Calculated properties

Within HSE06 on r2SCAN geometries, an O vacancy with one H 4.1 Å away (charge 0; as H on metal; the missing O was bonded to 1 In, 1 Ga and 1 Zn; the metals nearest to the vacant site are In at 2.2 Å, Zn at 2.3 Å, In at 2.5 Å, Zn at 2.5 Å and Zn at 3.2 Å) in non-crystalline InGaZnO4 formed by cooling at 3 kelvin per picosecond (remark: not checked against measurements; a learned potential made the glass; the structure isn't a minimum in HSE06; it may ionize in a larger cell; this form is never the stable one in HSE06) is found to have a standard deviation of the whole ESR pattern from In, Ga and H hyperfine splittings of 265.5 mT, a standard deviation of the whole ESR pattern from In, Ga and H hyperfine splittings (without the nucleus that adds most) of 71.1 mT and a participation ratio of the spin (as a share of a cell of about 170 atoms) of 0.060.